harmonic transition-state theory on rev-vdW-DF2 predicts that (CH3)3CNH2* dissociation to CH3C(CH2)(CH3)NH2* + H* on O/Ru(0001) with 9.8 O atoms/nm² (cell cross-section 1.02 nm^2) (remark: this method missed its lab check on clean surfaces' barriers; may be too fast, as any rise to the separated fragments isn't counted) has a log10 k_fwd (s⁻¹) at 200 °C of 5.3, a log10 k_fwd (s⁻¹) at 300 °C of 6.5 and a log10 k_fwd (s⁻¹) at 400 °C of 7.4.

harmonic transition-state theory on RPBE//rev-vdW-DF2 predicts that the reaction CH3CH2OH* → CH3CHOH* + H* on Ir(111) precovered with 1.9 (Cp) per nm² (1.61 nm² cell) (remark: the layer has a lower arrangement that the search missed; the reactant is unbound in this method, so this means little) has a log10 k_fwd (s⁻¹) at 200 °C of 6.8, a log10 k_fwd (s⁻¹) at 300 °C of 7.8 and a log10 k_fwd (s⁻¹) at 400 °C of 8.6.

harmonic transition-state theory on r²SCAN+rVV10//rev-vdW-DF2 gives the reaction SiI2N(C(CH3)(NCH3))(CH3)* ⟶ SiIN(C(CH3)(NCH3))(CH3)* + I* on a NiSi(010) slab terminated by Ni and Si (cell axes ordered b < a < c) (remark: the same calculation in rev-vdW-DF2 missed its lab check on barriers) a log10 k_fwd (s⁻¹) at 200 °C of 11.9, a log10 k_fwd (s⁻¹) at 300 °C of 12.0, a log10 k_fwd (s⁻¹) at 400 °C of 12.0 and a log₁₀(k_−1/s⁻¹), reverse step, per site with θ = 1 for each reacting adsorbate, T = 300 °C of 5.8.

harmonic transition-state theory on optB88-vdW//rev-vdW-DF2 gives the reaction Al(CH3)2Cl* → Al(CH3)Cl* + CH3* on Al/Sc-terminated Al3Sc(111) precovered with 10.3 Sc per nm² (1.16 nm² cell) (remark: the same calculation in rev-vdW-DF2 missed its lab check on clean surfaces' barriers; the surface itself rearranges; the program warned about an electronic state; an adsorbed state may be short-lived; it may split as it lands; the barrier may be too high, as the path starts above the reactants' lowest state; may be too fast, as any rise to the separated fragments isn't counted) a log10 k_fwd (s⁻¹) at 200 °C of 6.3, a log10 k_fwd (s⁻¹) at 300 °C of 7.6 and a log10 k_fwd (s⁻¹) at 400 °C of 8.4.